## amorphous InGaZnO4 (cooled at 3 K/ps), Zn atom (bonded to 4 O; 2.79 Å from the defect) at interstitial H (charge +1; as a hydroxyl; nearest metals Zn at 2.4 Å, Zn at 2.5 Å, In at 2.7 Å, Ga at 2.7 Å and Zn at 2.8 Å)
r2SCAN results
remark: such values missed their lab check; a learned potential made the glass; includes a lasting rearrangement of the glass
quadrupole coupling C_Q of ⁶⁷Zn: -14.7 MHz
field-gradient asymmetry η: 0.58